DFT results

Formula	System	Method	Remark	Result
clean Rh(111)	adsorbed product of the step ZnEt* → Zn* + Et* (earlier: ZnEt2 dissociates at its bond to Et), surface concentration Γ = 1.01 nm⁻²	r2SCAN on r2SCAN+rVV10 geometries	the product may have lower forms	work function with the adsorbate 4.31 eV
the reaction Zr(CH3C(CH2)CH3)F3* → ZrF3* + CH3C(CH2)CH3* on Al-terminated D023-ZrAl3(110)	-	rev-vdW-DF2	-	Zr-C distance in the transition state (breaking bond) 3.66 Å; magnitude of the transition state's imaginary frequency (rigid slab) 145 cm-1; net Bader charge on the adsorbate in the transition state -1.62 e; zero-point correction to the forward barrier -0.03 eV
Mo(CO)₆ on anatase TiO₂(101) after fluorination to 5.2 terminal and 5.2 bridging F per nm²	coverage 0.86 × 10¹⁴ cm⁻², molecular state	r2SCAN+rVV10	not checked against measurements; the gap nearly closes, so it's sensitive to the cell and method	adsorption energy (negative if bound) -0.51 eV
interstitial F in a non-crystalline In-Ga-Zn mixed oxide (In:Ga:Zn = 2:2:1 by moles of metal)	site-averaged value	DD-PBE0	a learned potential made the glass; not checked against measurements; a lower hop is often missed; one hop doesn't show how mobile it is	lowest single-hop barrier (charge -1, F moves to another place) 0.85 eV